With HSE03, we obtain for orthorhombic Lu2SnGeO7 (Imma, orthorhombic) a calculated band gap of 4.44 eV.